Calculated properties

Formula & Space group & System & Theory & Electron affinity χ [eV] \\
\hline
Cd2Hg2SeTe3 & P3m1 & (11-20)-oriented surface, 11.3 Å slab & AM05 & 4.12 \\